First-principles data

r2SCAN run on Cr3Si-type V3Ni, Ti(V), 1 in 24 finished: substitutional energy = -0.10 eV
PBEsol run on RuIr4 (I4/m), (100) surface, 6.0 Å film finished: surface formation energy = 3.77 J m-2
HSE06 run on BaIr (R-3m), (11-20) surface, 8.7 Å film (remark: doubtful) finished: work function Φ = 2.46 eV
LDA run on merenskyite (palladium ditelluride) finished: density of electronic states g(E) within roughly 0.4 eV on either side of the Fermi level = 0.500 states/eV per atom